Calculated properties

HSE06 hybrid DFT predicts that ZnSiPBi (I212121) has a density of 5.725 g/cm³, a mean distance to the nearest neighbour of 2.426 Å, a lattice constant a of 5.679 Å, a lattice constant b of 5.888 Å, a lattice constant c of 11.57 Å and a mean distance from the Bi site to its 4 nearest neighbours of 2.655 Å.
r2SCAN meta-GGA gives RhAl (P4mm) a density of 7.907 g/cm³, a mean distance to the nearest neighbour of 2.502 Å, a lattice constant a of 3.035 Å, a lattice constant c of 11.85 Å and a mean distance from the Rh site to its 12 nearest neighbours of 2.751 Å. Experimentally, RhAl (Pm-3m) has a density of 8.1 g/cm³ (X-ray).